First-principles data

## CoNi₂Zn (P4/mmm, no. 123)
WC results
mean density of states in a window of roughly ±0.2 eV centred on EF: 0.867 states/eV per atom
average electron speed at the Fermi level: 3.034 10⁵ m/s
spin polarization ratio near the Fermi energy: -57.53 %
maximum spin magnetic moment on a single atom: 1.703 Bohr magnetons

## Ta2CrCo (P4/mmm)
PET-OMat-S (machine-learned potential) results
remark: without LO-TO splitting
highest-frequency Γ mode without LO–TO splitting: 271 cm^-1

## V₅AlC₂ (Immm, no. 71)
PBEsol results
bulk modulus B: 225 GPa

## Co₇Pt (Fm3̄m, no. 225), (001) plane strained biaxially by +3%
r2SCAN results
magnetization M: 1.71 μB per atom

## CaLa₂O₄ (Fd3̄m, no. 227)
HSE06 results
calculated electronic band gap: 5.30 eV

## LaMnSbO6 (P312), at 9 GPa
PBEsol+U results
maximum spin magnetic moment on a single atom: 2.820 Bohr magnetons

## CuHgTlTe₃ (Cm, no. 8)
LDA results
G_VRH: 16.79 GPa
E_VRH: 45.13 GPa
Hill-averaged Poisson ratio: 0.344
aggregate compressional wave velocity VP: 3.070 km s⁻¹
transverse wave speed cT in a polycrystalline solid: 1.496 km s⁻¹
Debye temperature from elastic constants: 158.6 K

## cubic RbNiF3 (Pm-3m)
r2SCAN results
formation energy: -2.63 eV per atom